{"formula": "ordered Rb0.5K2.5As(11-20) surface", "sg": "P3m1", "case": "8.7-Å-thick slab", "xc": "r2SCAN", "surface energy γ [J m⁻²]": 0.27}
{"formula": "Fe-Pt-Pd compound Fe5Pt5Pd2", "case": "thin (100)-oriented layer, ca. 12 Å thick, in the ordered crystal's own setting, outermost Fe sites occupied by Mn", "xc": "PBEsol", "magnetization M [μB per atom]": 1.50}
{"formula": "Ir-Co compound IrCo", "sg": "P-3m1", "case": "(10-10) surface, 9.2-Å-thick slab", "xc": "HISS", "density of states within about 0.2 eV of the Fermi energy [states/eV per atom]": 0.379, "spin polarization ratio near the Fermi energy [%]": 5.18, "maximum site-projected spin moment [μB]": 2.283}
{"formula": "HfSe3", "case": "neutral Se vacancy (4-fold site) in a sheet, 32-atom cell", "xc": "TM", "remark": "doubtful", "E_vac − E_F [eV]": 5.29}
{"formula": "W3Au", "sg": "Pm-3n", "xc": "PBEsol", "density of states within about 0.4 eV of the Fermi energy [states/eV per atom]": 0.687}
{"formula": "barium strontium copper silicide (BaSrCu2Si2)", "case": "thin (11-20)-oriented layer, t ≈ 8 Å, outermost Ba atoms replaced with La", "xc": "AM05", "E_vac − E_F [eV]": 3.08}
{"formula": "AgAlTe2", "sg": "I-42d", "case": "Pb substituting for Ag, 1 in 8", "xc": "HSE06", "remark": "doubtful: it includes the strain energy of another functional's geometry", "substitution energy [eV]": 2.13}
{"formula": "iridium germanide (IrGe2)", "sg": "Fm-3m", "xc": "LDA", "density of states within about 0.4 eV of the Fermi energy [states/eV per atom]": 0.449}
{"formula": "cadmium antimonide (CdSb2)", "sg": "P-3m1", "xc": "sX-LDA", "density of states within about 0.2 eV of the Fermi energy [states/eV per atom]": 0.387}
{"formula": "Pt2SSe2Te", "sg": "P2_1", "xc": "rVV10", "remark": "doubtful", "directionally averaged hole effective mass (harmonic mean) [m_0]": 0.822}
{"formula": "Nb4AuAlC2", "sg": "P-6m2", "xc": "WC", "remark": "doubtful: it includes the strain energy of another functional's geometry", "formation energy per atom [eV per atom]": -0.55}
{"formula": "Y5PtAu4", "sg": "P4/mmm", "case": "(101) surface, 13.9 Å film", "xc": "r2SCAN", "surface energy γ [J m⁻²]": 1.29}
{"formula": "Y-Al-Sn compound YAlSn2", "sg": "P4/mmm", "case": "neutral Al self-interstitial, 32-atom simulation cell", "xc": "LDA", "density of states within about 0.4 eV of the Fermi energy [states/eV per atom]": 0.404}
{"formula": "LiAg3Cl4", "sg": "I-42m", "xc": "MACE-MPA-0+D3(BJ) (machine-learned potential)", "mean atomic volume [Å3/atom]": 24.9}
{"formula": "Ga3InP3As", "sg": "Cm", "xc": "r2SCAN", "cell length a [angstrom]": 7.940, "lattice parameter b [angstrom]": 15.87, "unit-cell parameter c [angstrom]": 5.622}
{"formula": "Zr7TiCo4", "sg": "Imma", "case": "far pair", "xc": "PBEsol", "density of states within about 0.4 eV of the Fermi energy [states/eV per atom]": 1.214, "E_int of the pair (< 0 for attraction) [eV]": 0.069}
{"formula": "potassium metaborate (KBO2)", "sg": "R-3c", "case": "neutral vacant B site, 48-atom supercell, referenced to the pure elements", "xc": "PBEsol", "E_form [eV]": 8.48}
{"formula": "lead cadmium sulfide (Pb2CdS3)", "sg": "Imm2", "xc": "r2SCAN", "cell length a [angstrom]": 4.185, "lattice parameter b [angstrom]": 17.16, "unit-cell parameter c [angstrom]": 4.261}
{"formula": "Hf-Zr-Al compound HfZr12Al3", "sg": "P4/mmm", "case": "neutral vacant Zr site (site 2 of 5), 32-atom supercell, referenced to the pure elements", "xc": "HSE06", "remark": "doubtful: it includes the strain energy of another functional's geometry", "E_form [eV]": 1.93}
{"formula": "Mg-La-Cu-Ga compound MgLaCuGa2", "sg": "I-4m2", "case": "(100) surface, 6.4-Å-thick slab", "xc": "WC", "E_vac − E_F [eV]": 3.09}
{"formula": "Mg-La-Y-Ir compound Mg3LaY2Ir3", "sg": "Amm2", "case": "(010) surface, 6.3-Å-thick slab", "xc": "r²SCAN+SOC", "density of states within about 0.2 eV of the Fermi energy [states/eV per atom]": 0.537}
{"formula": "In2Ga2SeTe3", "sg": "P3m1", "case": "Pb substituting for In (site 1 of 2), 1 in 8", "xc": "vdW-DF-C09", "remark": "doubtful: it includes the strain energy of another functional's geometry", "substitution energy [eV]": 0.90}
{"formula": "Co3PdN", "sg": "Pm-3m", "case": "neutral H interstitial, 35-atom cell", "xc": "N12", "density of states within about 0.4 eV of the Fermi energy [states/eV per atom]": 1.200, "spin polarization ratio near the Fermi energy [%]": -56.19, "total magnetization of the cell [μB]": 33.07, "maximum site-projected spin moment [μB]": 1.480}
{"formula": "hafnium titanium nitride (Hf2Ti2N3)", "sg": "C2/m", "case": "(001) surface, 15.2-Å-thick slab", "xc": "HSE06", "density of states within about 0.2 eV of the Fermi energy [states/eV per atom]": 0.364}
{"formula": "Fe-Co-Pd-Pt compound FeCo4Pd4Pt", "sg": "Pmm2", "xc": "PBEsol", "density of states within about 0.4 eV of the Fermi energy [states/eV per atom]": 1.129, "spin polarization ratio near the Fermi energy [%]": -66.75, "maximum site-projected spin moment [μB]": 2.943, "excess enthalpy over a mechanical mixture of Pmmm FeCo4Pt5 and Pmmm FeCo4Pd5 [meV per atom]": -2.060}
{"formula": "TiNbSi4", "sg": "C2/m", "xc": "SCAN+rVV10", "density of states within about 0.4 eV of the Fermi energy [states/eV per atom]": 0.388}
{"formula": "cesium rhodium oxide (Cs4RhO4)", "sg": "I4/m", "case": "(100) surface, 12.9-Å-thick slab", "xc": "WC", "remark": "not the ground state", "valence band maximum below the vacuum level [eV]": 1.15}
{"formula": "neptunium (Np)", "sg": "P4/nmm", "case": "(100) surface, 6.8-Å-thick slab", "xc": "r2SCAN", "average distance from each atom to its closest neighbor [angstrom]": 2.443, "slab thickness between the outermost nuclei [angstrom]": 4.492, "shortest interatomic distance [angstrom]": 2.401}
{"formula": "La-Y-Sn compound La4YSn3", "sg": "I4/mcm", "case": "(101) surface, 13.9-Å-thick slab", "xc": "r²SCAN+SOC", "remark": "doubtful: it includes the strain energy of another functional's geometry", "surface energy γ [J m⁻²]": 0.89}
{"formula": "TaIrCoAl", "sg": "R3m", "case": "neutral H interstitial, 32-atom cell", "xc": "PBEsol", "displacement d_max of the most displaced host atom [angstrom]": 0.270}
{"formula": "cesium vanadium chloride (CsVCl6)", "sg": "F-43m", "xc": "SevenNet-l3i5 (machine-learned potential)", "v_L (polycrystal) [km s⁻¹]": 1.793, "transverse elastic wave velocity in the polycrystal [km s⁻¹]": 0.898, "Debye temperature derived from elastic moduli [K]": 90.88}
{"formula": "gold copper silicide (AuCuSi)", "sg": "F-43m", "case": "(110) surface, 6.1-Å-thick slab", "xc": "HSE06", "computed E_gap [eV]": 0.00}